First-principles data

[r2SCAN] AgBr2 [C2/m], wavelength: 700, thickness: 10: lowest plasma energy Ep over electric-field directions = 0.35 eV, width of the transparency window above the lowest plasmon = 0.61 eV, reflectance (700 nm) = 40 %, LSPR quality factor −ε′/ε″ (λ = 700 nm) = 0.32, color coordinate L* = 69, red–green coordinate a* = -3
[r2SCAN+rVV10] Nb8Pd [Fmmm], wavelength: 633, thickness: 10: lowest plasma energy Ep over electric-field directions = 4.34 eV, reflectance (633 nm) = 62 %, LSPR quality factor −ε′/ε″ (λ = 633 nm) = 0.33, color coordinate L* = 81, red–green coordinate a* = 1, yellowness (b*) = 3